Calculated properties

Σ57 (227)[1-10] symmetric tilt grain boundary in fcc Ir by r2SCAN (remark: may include another fault beside the boundary) → shortest Ir-Ir distance 2.56 Å